Calculations on the reaction Ru(cymene)(chd) → Ru(cymene)* + chd* (Ru(cymene)(chd) = (1,3-cyclohexadiene)(p-cymene)ruthenium) on clean (0001) facet of Co (1.47 nm² cell, gas at 10 Pa) with transition-state theory on r2SCAN+rVV10 (remark: this method missed its lab check on sticking probabilities; a lower, reacted state exists) yield a log10 of the net rate per site in s⁻¹ at 150 °C, ignoring competing reactions of 1.6, a log10 of the net rate per site in s⁻¹ at 250 °C, ignoring competing reactions of 3.5, a log10 of the net rate per site in s⁻¹ at 350 °C, ignoring competing reactions of 3.0 and a log10 of the net rate per site in s⁻¹ at 450 °C, ignoring competing reactions of 2.5.
Calculations on the reaction Ru(EtCp)2 → Ru(EtCp)* + EtCp* (Ru(EtCp)2 = bis(ethylcyclopentadienyl)ruthenium) at a full inhibitor layer of butyltrihydroxysilane (bound by Si(nBu)(OH)3 → SiC4H11O3* + ½ H2; 5.4 per nm²), less one molecule per cell, on bare Cu(111) (1.48 nm² cell, gas at 10 Pa) with transition-state theory on rev-vdW-DF2//r2SCAN+rVV10 (remark: not checked against measurements; a surface atom is drawn up, over an unknown barrier; from a constrained structure, not a true saddle; the inhibitors move aside, over an unknown barrier; the reference layer relaxed to a lower form; with estimated vibrations) yield a decadic logarithm of the rate coefficient in s⁻¹ for reaction out of the adsorbed state at 250 °C of -23.8.
With r2SCAN+rVV10, we obtain for the reaction C2H5S2* → C2H4 + HS* + S* at a full inhibitor layer of 1,2-ethanedithiol (bound by ethanedithiol → C2H5S2* + ½ H2; 3.4 per nm²) on bare (100) face of TiN (1.78 nm² cell) (remark: a structure isn't fully relaxed; the reference surface relaxed to a lower form) a S–C separation at the saddle point for the bond that breaks of 2.42 Å, a lower bound on ν_imag of the transition state of 471 1/cm and a zero-point energy change from the reactant state to the transition state of -0.13 eV.
With r2SCAN+rVV10, we obtain for the reaction C4H7O* + H2 → C4H8O + H* at a full inhibitor layer of butanoic acid (bound by nPrCOOH → C4H7O* + O* + ½ H2; 3.9 per nm²) on bare Mo(110) (1.54 nm² cell) (remark: this method missed its lab check on layers' densities and losses) an E(adsorbed products) − E(separated reactants) of -0.39 eV, a reaction energy from the separated reactants to the separated products of 1.41 eV, an overall reaction energy, separated reactants to separated products (annealed surface) of 1.19 eV and a byproduct desorption energy, E_des of 1.80 eV.